DFT results

substrate-free 1L 2H-WSe2 with one Mg adatom | r²SCAN+rVV10 (remark: such values missed their lab check) | transition level above valence band (+1/0) 0.75 eV | transition level below conduction band (+1/0) 0.96 eV | transition level relative to the vacuum level (+1/0) -4.60 eV
capture of a free electron by vapor-phase Sn(SiCl3)Cl3 with dissociation to SnCl3⁻ + SiCl3 | ωB97M-V//ωB97X-D3(BJ) (remark: not checked against measurements) | thermochemical threshold energy at 0 K -1.46 eV
wurtzite gallium(III) nitride (space group P6_3mc, hexagonal), Mn dopant on a Ga site, charge 0, spin 2, about C3v symmetry, nucleus: Ga with 4 N at 1.94 to 1.97 Å, 3.17 Å from the atom with the most spin, mean of 3 alike | PBEsol on HSE06 geometries | quadrupole coupling eQVzz/h of ⁶⁹Ga 7.60 MHz | net spin on the atom (in its Voronoi cell) 0.012 electrons
O3* → O2* + O* on Rh(111) precovered with 9.9 O/nm², A = 1.01 nm² | harmonic transition-state theory on rev-vdW-DF2 (remark: this method missed its lab check on clean surfaces' barriers; the layer rearranges into a higher form than its reference, and a lower one may exist; the saddle has no imaginary mode on a rigid slab; the search may have missed a lower arrangement of the layer) | log10 of the backward rate constant in s⁻¹ (300 °C, per site at unit coverages) 0.3